Calculations on Zn2SnO4 (P4122) with Ce on 6.25% of the Zn sites (1.5×10²¹ cm⁻³) (periodic array of neutral dopants, site beside 4 O, at the undoped r2SCAN lattice, site symmetry 2, no spin-orbit coupling) with HSE06 on r2SCAN geometries (remark: not checked against measurements) yield a computed mean energy of the majority-spin Ce f level in the gap (above the valence band edge) of 2.23 eV, a computed bottom of the majority-spin Ce f level in the gap (above the valence band edge) of 2.23 eV, a computed top of the majority-spin Ce f level in the gap (above the valence band edge) of 2.24 eV, a filling of the majority-spin Ce f level in the gap of 100 % and a share on Ce of the majority-spin Ce f level in the gap of 98 %.